Computed values

1. monoclinic HfO2, oxygen-site vacancy complexed with an oxygen-site vacancy (V_O–V_O): PBE0 binding energy (V_O^2+ + V_O^2+ ⇌ (V_O–V_O)^4+, positive = bound) -0.88 eV, binding energy (V_O^+ + V_O^2+ ⇌ (V_O–V_O)^3+, positive = bound) -0.40 eV, binding energy (V_O^+ + V_O^+ ⇌ (V_O–V_O)^2+, positive = bound) -0.23 eV, binding energy (V_O^0 + V_O^+ ⇌ (V_O–V_O)^+, positive = bound) 0.17 eV, binding energy (V_O^0 + V_O^0 ⇌ (V_O–V_O)^0, positive = bound) 0.07 eV, binding energy (V_O^- + V_O^0 ⇌ (V_O–V_O)^-, positive = bound) 0.49 eV